We ran ωB97X-D3(BJ) on an intermediate of the gas-phase ligand exchange Ir(acac)(CO)2 + TiCl4 → IrCl(CO)2 + Ti(acac)Cl3 (singlet, with both the old and the new bonds; acac: acetylacetonate) and found that its Ir-O distance (bond that the reaction breaks) is 2.12 Å, its Ir-O Mayer bond order (bond that the reaction breaks) is 0.23, its Ti-Cl distance (bond that the reaction breaks) is 2.46 Å, its Ti-Cl Mayer bond order (bond that the reaction breaks) is 0.65, its Ir-Cl distance (bond that the reaction forms) is 2.38 Å and its Ir-Cl Mayer bond order (bond that the reaction forms) is 0.48.
We ran ωB97X-D3(BJ) on the transition state of the gas-phase silylation Ir(acac)(cod) + SiH2Cl2 → Ir(SiHCl2)(cod) + Hacac (singlet path, step 2 of 2; Hacac: acetylacetone (enol), acac: acetylacetonate, cod: 1,5-cyclooctadiene) and found that its Ir-O distance (bond that the reaction breaks) is 2.02 Å, its Ir-O Mayer bond order (bond that the reaction breaks) is 0.58, its H-Si distance (bond that the reaction breaks) is 2.61 Å, its H-Si Mayer bond order (bond that the reaction breaks) is 0.06, its Ir-Si distance (bond that the reaction forms) is 2.30 Å and its Ir-Si Mayer bond order (bond that the reaction forms) is 0.91.